Formula & Space group & Case & Theory & Remark & Result \\
\hline
intermetallic ZrCuPdAu & Pmmm & - & MACE-MPA-0 (machine-learned potential) & doubtful: it relaxed to a cell whose proportions differ from the given one's by over 8% & volume 17 Å^3/atom \\
TaCoGe (tantalum cobalt germanide) & P4/nmm & +1.5% uniaxial strain along [001] & r²SCAN & - & volume 14 Å^3/atom \\
MgHg2ZnTe2S2 & Fmm2 & - & r²SCAN & - & volume 28 Å^3/atom \\
intermetallic CaAlYZn & P4mm & - & GGA-PBEsol & - & lowest q = 0 optical phonon frequency ν_opt (minus sign if imaginary) 118.8 1/cm \\